Simulation summary

We ran DFT (r2SCAN) on the (01-11) surface of Hf2S (P-3m1) (ending in Hf over S) and found that its surface energy γ is 1.43 J/m2. We ran DFT (r2SCAN) on a (010)-oriented surface of ordered CuTe0.5S1.5 (Cc, no. 9) (CuS-terminated, with S beneath) and found that its surface energy γ is 0.26 J/m2. We ran DFT (r2SCAN) on a (021)-oriented surface of TiV2C (Cmcm, no. 63) (Ti-terminated, with V beneath) and found that its surface energy γ is 2.57 J/m2. When a (100)-oriented surface of manganese aluminum (Pmma, no. 51) (MnAl-terminated, with MnAl beneath) is calculated with DFT (r2SCAN), the surface energy γ is 1.60 J/m2.